First-principles data

Compound & Symmetry & System & Method & Remark & Result \\
\hline
bare (100)-oriented ZrN surface & - & ordered monolayer of the carboxylic acid C7H6O2 (R-COOH → RCOO* + ½ H2, R = phenyl) & optB88-vdW on rev-vdW-DF2 geometries & not checked against measurements; a small difference, which magnifies errors & energy change per molecule added on taking the packing density from 3.18 to 3.82 per nm² (negative if energy is released) -4.1 eV; energy change per molecule added on taking the packing density from 3.82 to 4.77 per nm² (negative if energy is released) -4.1 eV \\
the aqueous cleavage of the Si-H bond of SiH2(NH2)-H (a cluster model of hydrogen-rich nitride or polysilazane) by HF2⁻ & - & 3 further explicit waters, etchant at 1 mol/L, an alternative to the lowest path found, associative path & LC-ωPBE-D3(BJ)/SMD//B3LYP-D4 & this method missed its lab check & activation free energy at 25 °C (largest rise from the reactants or any earlier minimum) 72.9 kJ/mol \\
monoclinic ZrO2 & - & Ta atom occupying a Zr lattice site complexed with an Y atom occupying a Zr lattice site, charge-state-specific ground-state geometry & DD-r2SCAN & not checked against measurements & (+/0) CTL above the VBM 0.77 eV; linear pressure coefficient of ε(+1/0) − E_VBM 1 meV/GPa; pressure derivative of the (+1/0) level depth below the conduction-band minimum 1 meV/GPa \\
YAG (Y3Al5O12) & #230 & K atom occupying an Al lattice site, site 16a, first shell 6 × O at 1.92 Å on average, μi = μi(elemental) & rev-vdW-DF2 with HSE06 band edges & a lower state may be missing; not converged with the cell's size; not checked against measurements & midgap formation energy 8.08 eV; most stable charge state with the Fermi level at midgap -2 e \\